Computed values

Crystal, Case, Functional, Remark, Result
gas-phase reaction (CH3)2NNH2 → CH3NCH2 + NH3, -, RPBE//PBE0-D3(BJ), not checked against measurements, "heat of reaction, ΔH, at 298 K -69.4 kJ/mol"
gas-phase ligand exchange Cu(P(CH3)3)(acac) + AlH3 → CuH(P(CH3)3) + AlH2(acac), acac: acetylacetonate, PW6B95-D3(BJ)//ωB97X-D3(BJ), not checked against measurements, reaction enthalpy ΔHr (298 K) -140.0 kJ/mol
the gas-phase reaction Cu(P(CH3)3)Cp → CuCp + P(CH3)3, -, optB88-vdW//PBE0-D3(BJ), not checked against measurements, "heat of reaction, ΔH, at 298 K 232.6 kJ/mol"
the gas-phase reaction cyclo[C(CH3)(SiCl3)CHCHCHCH] → cyclo[C(SiCl3)CHCHCHCH] + CH3, -, RPBE//PBE0-D3(BJ), not checked against measurements, "heat of reaction, ΔH, at 298 K 243.2 kJ/mol"
gas-phase reaction SbH2Cl → SbH + HCl, -, r2SCAN-D4//PBE0-D3(BJ), not checked against measurements, ΔrH(298 K) 145.7 kJ/mol
the gas-phase abstraction RuOF4 + CH3 → RuOF3 + CH3F, -, r2SCAN-D4//ωB97X-D3(BJ), the same calculation in ωB97M-V missed its lab check on transition metals' reaction enthalpies, reaction enthalpy ΔHr (298 K) -117.5 kJ/mol
gas-phase reaction WO2Cl → WO2 + Cl, -, PBE0-D3(BJ), -, "heat of reaction, ΔH, at 298 K 474.3 kJ/mol; molar reaction entropy at 298 K, 1 bar 110 J/(mol K)"
gas-phase reaction Al(iPr)Cl2 → AlHCl2 + propene, -, PBE0-D3(BJ), not checked against measurements, ΔrH(298 K) 122.0 kJ/mol; ΔS of reaction at T = 298 K and p = 1 bar 156 J/(mol K)
the gas-phase reaction W(NEtMe)5 → W(NHMe)(NEtMe)4 + C2H4, -, PBE0-D3(BJ), not checked against measurements, ΔrH(298 K) 82.7 kJ/mol; ΔS of reaction at T = 298 K and p = 1 bar 165 J/(mol K)
gas-phase reaction In(NiPr2)3 → In(NHiPr)(NiPr2)2 + propene, -, r2SCAN-D4//PBE0-D3(BJ), not checked against measurements, ΔrH(298 K) 55.9 kJ/mol
the gas-phase protolysis AlH(CH3)2 + HCl → AlH(CH3)Cl + CH4, -, PW6B95-D3(BJ)//ωB97X-D3(BJ), -, reaction enthalpy ΔHr (298 K) -173.0 kJ/mol
gas-phase reaction MoCp(CO)2(NO) → Mo(CO)2(NO) + Cp, -, optB88-vdW//PBE0-D3(BJ), not checked against measurements, "heat of reaction, ΔH, at 298 K 464.5 kJ/mol"
the gas-phase ligand exchange Al(CH3CH(CH3)O)(CH3)2 + AlCl3 → Al(CH3)2Cl + Al(CH3CH(CH3)O)Cl2, -, ωB97M-V//ωB97X-D3(BJ), not checked against measurements, reaction enthalpy ΔHr (298 K) -15.6 kJ/mol; ΔGr at 1 bar and 100 °C -14.0 kJ/mol; ΔGr at 1 bar and 200 °C -13.5 kJ/mol; ΔGr at 1 bar and 300 °C -13.0 kJ/mol; ΔGr at 1 bar and 400 °C -12.4 kJ/mol
"IrCl(CO)2 + NH3 → IrH(NH2)Cl(CO)2 (gas phase, oxidative addition)", -, r2SCAN-D4//ωB97X-D3(BJ), the same calculation in ωB97M-V missed its lab check on transition metals' reaction enthalpies, reaction enthalpy ΔHr (298 K) -56.0 kJ/mol
gas-phase formation of RuHF4 and AlH2F from RuF5 and AlH3 via ligand exchange, -, ωB97M-V//ωB97X-D3(BJ), not checked against measurements, reaction enthalpy ΔHr (298 K) -281.6 kJ/mol; ΔGr at 1 bar and 100 °C -287.4 kJ/mol; ΔGr at 1 bar and 200 °C -288.9 kJ/mol; ΔGr at 1 bar and 300 °C -290.2 kJ/mol; ΔGr at 1 bar and 400 °C -291.5 kJ/mol
the gas-phase reaction Bi(NEtMe)3 + H2O → Bi(NEtMe)2(OH) + HNEtMe, -, CCSD(T)//PBE0-D3(BJ), not checked against measurements, ΔrH(298 K) -18.3 kJ/mol
gas-phase reaction SiPh(OMe)3 + HF → SiPhF(OMe)2 + MeOH, -, ωB97M(2)//PBE0-D3(BJ), not checked against measurements, ΔrH(298 K) -36.9 kJ/mol
gas-phase formation of SiHCl3 and AlHCl2 from SiH2Cl2 and AlCl3 via ligand exchange, -, CCSD(T)//ωB97X-D3(BJ), not checked against measurements, reaction enthalpy ΔHr (298 K) 54.5 kJ/mol
gas-phase oxidative addition RhCp + SiH2Cl2 → RhH(SiHCl2)Cp, -, ωB97M-V//ωB97X-D3(BJ), this method missed its lab check on transition metals' reaction enthalpies, reaction enthalpy ΔHr (298 K) -203.0 kJ/mol; ΔGr at 1 bar and 100 °C -138.5 kJ/mol; ΔGr at 1 bar and 200 °C -120.6 kJ/mol; ΔGr at 1 bar and 300 °C -102.7 kJ/mol; ΔGr at 1 bar and 400 °C -84.9 kJ/mol
gas-phase formation of MoClF4 and AlCl2F from MoF5 and AlCl3 via ligand exchange, -, PW6B95-D3(BJ)//ωB97X-D3(BJ), not checked against measurements, reaction enthalpy ΔHr (298 K) -30.1 kJ/mol
gas-phase reaction HfCpCl3 + Si(OOH)(OSiH3)3 → Hf(OOSi(OSiH3)3)CpCl2 + HCl, second reactant: a molecular model of a hydroperoxide; surface modeled: silica, ωB97M-V//ωB97X-D3(BJ), "not checked against measurements; the new group bends back onto the metal, which a surface may not allow", reaction enthalpy ΔHr (298 K) -20.8 kJ/mol; ΔGr at 1 bar and 100 °C 8.7 kJ/mol; ΔGr at 1 bar and 200 °C 16.8 kJ/mol; ΔGr at 1 bar and 300 °C 24.7 kJ/mol; ΔGr at 1 bar and 400 °C 32.7 kJ/mol
the gas-phase abstraction PtCl2(CO)2 + H → PtCl(CO)2 + HCl, -, PW6B95-D3(BJ)//ωB97X-D3(BJ), the same calculation in ωB97M-V missed its lab check on transition metals' reaction enthalpies; strong spin-orbit coupling is left out, reaction enthalpy ΔHr (298 K) -109.7 kJ/mol
gas-phase reaction Al(CH3CH(CH2)CH3)2F → Al(CH3CH(CH2)CH3)(CH3CHCH2)F + CH3, -, r2SCAN+rVV10//PBE0-D3(BJ), not checked against measurements, "heat of reaction, ΔH, at 298 K 287.7 kJ/mol"
gas-phase reaction Rh(C2H4)2Cp → Rh(C2H4)2 + Cp, -, CCSD(T)//PBE0-D3(BJ), not checked against measurements, "heat of reaction, ΔH, at 298 K 368.5 kJ/mol"